Formula  Symmetry  Method  Remark  Alloy formation enthalpy from the Immm parent compounds Mg3Zn2 and Mg3Cd2 [meV/atom]
Mg6ZnCd3  Cm  PET-MAD-S 1.6 (machine-learned potential)  doubtful: the cell and its end members may not have kept one structure  7.660